DFT results

When NH4⁺-assisted Si–Ge cleavage by aqueous HF2⁻ in the Si(GeH3)(OH)2-GeH3 model of SiGe (3 more waters included explicitly, 1 mol dm⁻³ etchant with its components already associated, proceeds associatively) is calculated with ωB97M-V/SMD//B3LYP-D4 (remark: this method missed its lab check; ωB97M-V's barriers for Ge and SiGe are far above those from measured etch rates), the largest free energy barrier at 25 °C measured from the reactants or any preceding minimum is 42.3 kJ mol⁻¹ and the log10 of the Eyring rate constant per bond (s⁻¹) at 25 °C and 1 M preassociated etchant is 5.4.
We ran r²SCAN on r²SCAN+rVV10 geometries on one He atom in B/P co-doped amorphous silica (3 B and 2 P per 14 Si, Si28B6P4O75 supercell) (min.-energy site, 1 cell, d(center–nearest atom) = 3.08 Å in pristine glass, min. contact d(He···O) = 3.08 Å) (remark: not checked against measurements; the glass is a bond-switching model) and found that its E(host + dissolved gas) − E(host) − E(free gas) is -0.01 eV.